First-principles data

At the DFT (r2SCAN) level, Au6 In5 (#65) shows an interband ε2 (3 eV) of 6.2 and an interband ε2 (5 eV) of 3.8.
According to DFT (r2SCAN), La4 Pt1 Zn3 (#123) has an interband ε2 (0.5 eV) of 51, an interband ε2 (0.75 eV) of 49, an interband ε2 (1 eV) of 42, an interband ε2 (1.25 eV) of 25, an interband ε2 (1.5 eV) of 22 and an interband ε2 (2 eV) of 20.
According to r2SCAN+rVV10, Ba3LaSe4 (Cmmm) has an interband ε2 (3 eV) of 0.40 and an interband ε2 (5 eV) of 5.4.
At the r2SCAN+rVV10 level, B2 USb shows an interband ε2 (3 eV) of 16 and an interband ε2 (5 eV) of 13.
According to DFT (r2SCAN), Au8 Ga1 (#71) has an interband ε2 (0.5 eV) of 141, an interband ε2 (0.75 eV) of 47, an interband ε2 (1 eV) of 20, an interband ε2 (1.25 eV) of 11, an interband ε2 (1.5 eV) of 8.1 and an interband ε2 (2 eV) of 4.9.
At the DFT (r2SCAN) level, Al1 Mn2 W1 (#123) shows an interband ε2 (0.5 eV) of 89, an interband ε2 (0.75 eV) of 47, an interband ε2 (1 eV) of 47, an interband ε2 (1.25 eV) of 44, an interband ε2 (1.5 eV) of 35 and an interband ε2 (2 eV) of 25.
According to DFT (r2SCAN), Ca3 Pd2 Sn3 (#12) has an interband ε2 (0.5 eV) of 48, an interband ε2 (0.75 eV) of 45, an interband ε2 (1 eV) of 40, an interband ε2 (1.25 eV) of 24, an interband ε2 (1.5 eV) of 17 and an interband ε2 (2 eV) of 12.
At the DFT (r2SCAN) level, Au1 Mg1 Pd4 (#65) shows an interband ε2 (0.5 eV) of 79, an interband ε2 (0.75 eV) of 58, an interband ε2 (1 eV) of 37, an interband ε2 (1.25 eV) of 29, an interband ε2 (1.5 eV) of 24 and an interband ε2 (2 eV) of 17.
According to DFT (r2SCAN), Ca5Al2 (R-3m) has an interband ε2 (3 eV) of 6.0 and an interband ε2 (5 eV) of 3.2.
According to DFT (r2SCAN), Al1 Ba1 Si1 (#194) has an interband ε2 (0.5 eV) of 1.4, an interband ε2 (0.75 eV) of 2.1, an interband ε2 (1 eV) of 13, an interband ε2 (1.25 eV) of 10, an interband ε2 (1.5 eV) of 5.6 and an interband ε2 (2 eV) of 10.
According to r2SCAN+rVV10, La3 Sb1 Sn1 (#65) has an interband ε2 (3 eV) of 12 and an interband ε2 (5 eV) of 8.2.
According to DFT (r2SCAN), Co1 P1 W1 (#62) has an interband ε2 (0.5 eV) of 48, an interband ε2 (0.75 eV) of 42, an interband ε2 (1 eV) of 37, an interband ε2 (1.25 eV) of 28, an interband ε2 (1.5 eV) of 24 and an interband ε2 (2 eV) of 28.